PtInF6 [P-1], point defect H_i×, supercell of 32 atoms by PBEsol => maximum atomic displacement in the host lattice 1.046 Å
Hf2TiGe2 [P4/mbm], neutral N interstitial, 30-atom cell by r2SCAN => maximum atomic displacement in the host lattice 0.095 Å